According to r²SCAN on r²SCAN+rVV10 geometries, an F atom (in F5W; bonded to W; one of 4 alike) of the adsorbed product of the step O-H* + WF6 → O-WF5* + HF on hydroxylated (0001) slab of wurtzite ZnO (bridging OH: 5.6 nm⁻²) (surface concentration Γ = 0.92 nm⁻²) (remark: the slab has an unscreened polarization field; the product may have lower forms) has a Q_Bader of F (ground state) of -0.64 e and a full span of initial-state F 1s XPS shifts within the set of like atoms (highest − lowest) of 0.26 eV.

At the DFT (r2SCAN) level, a N vacancy (V_N) in wurtzite aluminium nitride (#186) (charge +1, atom: Al with 3 N at 1.87 to 1.88 Å, 1.9 Å from the defect) (remark: the vacancy's electrons may be shared out unevenly) shows a QTAIM atomic charge of Al in the ground state of 1.81 e and a shift in the QTAIM atomic charge of Al from its value in the defect-free crystal of -0.59 e.

At the a collision-limit estimate on ωB97M(2)//PBE0-D3(BJ) level, the gas-phase reaction ZnMeI → ZnI + Me (remark: not checked against measurements) shows an upper-limit estimate of log10(k∞ / s⁻¹) at T = 200 °C of -16.0, an upper-limit estimate of log10(k∞ / s⁻¹) at T = 300 °C of -10.1 and an upper-limit estimate of log10(k∞ / s⁻¹) at T = 400 °C of -5.9.

According to r²SCAN on HSE06 geometries, the vacancy–Cl complex (V_O–Cl_O) in alpha-aluminum(III) oxide (charge 0, spin 1/2, about C1 symmetry, nucleus: Cl with 4 Al at 2.17 to 2.33 Å, part of the defect, 2.27 Å from the atom with the most spin) (remark: the isotropic part lacks core polarization; in a test radical the isotropic part was over 25% off the all-electron value) has an isotropic part of the ³⁵Cl hyperfine interaction of 16.6 MHz and an anisotropic HFCC b for ³⁵Cl (A∥ = a_iso + 2b) of 0.98 MHz.